DFT results

The S_{O}-O_{i} associate in quartz (O2Si) in P3221 (charge +1, spin 1/2, about C1 symmetry, nucleus: Si with 4 O at 1.58 to 1.69 Å, 2.82 Å from the atom with the most spin) was studied in DFT-HSE06 (remark: the isotropic part lacks core polarization), where its isotropic ²⁹Si hyperfine parameter A_iso equals 3.98 MHz and its ²⁹Si anisotropic HFCC A_aniso (A∥ = A_iso + 2A_aniso) equals -0.96 MHz.

Within r2SCAN on HSE06 geometries, the Al_{Si}-H_{i} associate in hafnon (HfO4Si) (charge +1, spin 1/2, about C1 symmetry, nucleus: Si with 4 O at 1.62 to 1.63 Å, 3.43 Å from the atom with the most spin) (remark: the isotropic part lacks core polarization) is found to have an isotropic ²⁹Si hyperfine parameter A_iso of 3.21 MHz and a ²⁹Si anisotropic HFCC A_aniso (A∥ = A_iso + 2A_aniso) of -0.30 MHz.

Within PBEsol on HSE06 geometries, the point defect Cd_{Si} in 4H-CSi in P63mc (4H polytype, charge 0, spin 1, on the hexagonal site of Si, about Cs symmetry, nucleus: Si with 4 C at 1.86 to 1.89 Å, 1.86 Å from the atom with the most spin) (remark: the isotropic part lacks core polarization) is found to have an isotropic ²⁹Si hyperfine parameter A_iso of 6.09 MHz and a ²⁹Si anisotropic HFCC A_aniso (A∥ = A_iso + 2A_aniso) of -0.54 MHz.

Within PBEsol on HSE06 geometries, C on Si's site next to Ti on Si's site in beta-Si3N4 in P63/m (charge -3, spin 1/2, about C1 symmetry, nucleus: Si with 4 N at 1.67 to 1.76 Å, 3.03 Å from the atom with the most spin) (remark: the isotropic part lacks core polarization) is found to have an isotropic ²⁹Si hyperfine parameter A_iso of -36.0 MHz and a ²⁹Si anisotropic HFCC A_aniso (A∥ = A_iso + 2A_aniso) of -0.46 MHz.

The F_{i}-O_{i} associate in zinc-blende Si0.5Ge0.5 in F-43m (an ordered alloy, charge 0, spin 1/2, about Cs symmetry, nucleus: Si with 4 Ge at 2.39 to 2.40 Å, 5.95 Å from the atom with the most spin) was studied in DD-PBE0 on HSE06 geometries (remark: this charge is never the stable one; sensitive to the k-mesh; the isotropic part lacks core polarization), where its isotropic ²⁹Si hyperfine parameter A_iso equals -16.5 MHz and its ²⁹Si anisotropic HFCC A_aniso (A∥ = A_iso + 2A_aniso) equals -2.27 MHz.

Within DD-PBE0 on HSE06 geometries, the F_{O}-Si_{Hf} associate in baddeleyite-type HfO2 (charge 0, spin 1/2, on the O site with 3 Hf at a mean 2.08 Å, about C1 symmetry, nucleus: Si with 3 O at 1.68 to 1.72 Å, part of the defect and with the most spin) (remark: the isotropic part lacks core polarization) is found to have an isotropic ²⁹Si hyperfine parameter A_iso of -1891 MHz and a ²⁹Si anisotropic HFCC A_aniso (A∥ = A_iso + 2A_aniso) of -56.7 MHz.

Within r2SCAN on HSE06 geometries, the Au_{Si}-Na_{i} associate in Si (charge -1, spin 1/2, about C1 symmetry, nucleus: Si with 4 Si at 2.35 to 2.36 Å, 5.89 Å from the atom with the most spin) (remark: the isotropic part lacks core polarization) is found to have an isotropic ²⁹Si hyperfine parameter A_iso of -23.0 MHz and a ²⁹Si anisotropic HFCC A_aniso (A∥ = A_iso + 2A_aniso) of -3.61 MHz.

Within r2SCAN on HSE06 geometries, vanadium on the silicon site in N2OSi2 in Cmc21 (charge -2, spin 3/2, about C1 symmetry, nucleus: Si with 1 O at 1.64 Å and 3 N at 1.65 to 1.75 Å, 3.06 Å from the atom with the most spin) (remark: the isotropic part lacks core polarization) is found to have an isotropic ²⁹Si hyperfine parameter A_iso of -8.81 MHz and a ²⁹Si anisotropic HFCC A_aniso (A∥ = A_iso + 2A_aniso) of -0.50 MHz.